First-principles data

When O on C's site next to interstitial H in 4H-SiC in P63mc (4H polytype, charge +1, on the C site with 4 Si at 1.88 to 1.90 Å) is calculated with r2SCAN meta-GGA (remark: such values missed their lab check), the average change in carbon 1s binding energy from its perfect-crystal value for 2 atoms 2.7 Å from the defect center (initial-state approximation) is 0.60 eV, the mean initial-state C 1s binding energy shift from the pristine crystal for 2 atoms at 3.0 Å from the defect centre, 3rd highest in value of 3 inequivalent sets there is 0.25 eV, the carbon 1s initial-state chemical shift in binding energy, referenced to the perfect lattice, for the atom with the 2nd highest value among 3 distinct kinds lying 3.0 Å from the centre of the defect is 0.40 eV, the initial-state C 1s BE shift vs. pristine bulk (one atom at 3.0 Å from the defect center, highest-valued of 3 distinct environments there) is 0.71 eV, the C 1s initial-state CLS (binding-energy scale, perfect-crystal reference) of one atom at a distance of 3.1 Å from the defect centre is 0.76 eV and the initial-state C 1s core-level binding-energy shift relative to the perfect crystal (single atom 3.2 Å from the defect center, lower value of the 2 inequivalent sites at that distance) is 0.43 eV.
When the Ge(C)–H(i) complex in cubic diamond (C) (charge +1) is calculated with r2SCAN meta-GGA (remark: such values missed their lab check), the initial-state C 1s core-level binding-energy shift relative to the perfect crystal (single atom 3.2 Å from the defect center, lower value of the 2 inequivalent sites at that distance) is 0.66 eV and the initial-state C 1s core-level binding energy shift relative to the pristine crystal for an atom 3.2 Å from the defect center (higher value of 2 inequivalent site types at that distance) is 1.11 eV.